DFT results

Within DFT-LDA, VMn2 [I4/mmm] is found to have a density of states within about 0.2 eV of the Fermi level of 1.216 states/eV per atom and a mean Fermi velocity of 3.002 10⁵ m/s.
TeN2 [Fd-3m] was studied in DFT-LDA, where its density of states within about 0.2 eV of the Fermi level equals 0.413 states/eV per atom.